First-principles data

Q: What does HSE06 give for Hg on Ga's site in wurtzite GaN in P63mc (charge +1, spin 1, about Cs symmetry, nucleus: N with 3 Ga at 1.95 to 1.96 Å and 1 Hg at 2.29 Å, with the most spin, mean of 2 alike)?
A: The smallest-magnitude principal value of the ¹⁴N hyperfine tensor is -2.35 MHz, the principal component of A(¹⁴N) with the second-largest magnitude is -3.51 MHz, the ¹⁴N HFC tensor principal value of greatest magnitude is 36.5 MHz and the part of the ¹⁴N hyperfine constant a_iso due to core-electron spin polarization is -14.0 MHz.

Task: estimate the HSE06 result for the point defect Si(B) in BN in F-43m, cubic (charge 0, spin 1/2, about C3v symmetry, nucleus: N with 4 B at 1.55 to 1.57 Å, 3.94 Å from the atom with the most spin, mean of 3 alike) (remark: this charge is never the stable one; the cell is far too small for this state).
Answer: smallest-magnitude principal value of the ¹⁴N hyperfine tensor 16.6 MHz, principal component of A(¹⁴N) with the second-largest magnitude 16.6 MHz, ¹⁴N HFC tensor principal value of greatest magnitude 16.7 MHz and part of the ¹⁴N hyperfine constant a_iso due to core-electron spin polarization 0.41 MHz

Q: What does HSE06 give for the point defect Hg(Si) in beta-N₄Si₃ (charge -1, spin 1/2, about Cs symmetry, nucleus: N with 2 Si at 1.68 to 1.69 Å and 1 Hg at 2.16 Å, with the most spin)?
A: The smallest-magnitude principal value of the ¹⁴N hyperfine tensor is 5.65 MHz, the principal component of A(¹⁴N) with the second-largest magnitude is 6.64 MHz, the ¹⁴N HFC tensor principal value of greatest magnitude is 79.0 MHz and the part of the ¹⁴N hyperfine constant a_iso due to core-electron spin polarization is -24.2 MHz.

Task: estimate the HSE06 result for the N(O)-Liᵢ complex in α-quartz O₂Si (charge -1, spin 1/2, about C1 symmetry, nucleus: N with 2 Si at 1.62 to 1.63 Å and 1 Li at 1.89 Å, part of the defect, 4.43 Å from the atom with the most spin) (remark: this charge is never the stable one).
Answer: smallest-magnitude principal value of the ¹⁴N hyperfine tensor 0.78 MHz, principal component of A(¹⁴N) with the second-largest magnitude 0.80 MHz, ¹⁴N HFC tensor principal value of greatest magnitude 1.05 MHz and part of the ¹⁴N hyperfine constant a_iso due to core-electron spin polarization -0.03 MHz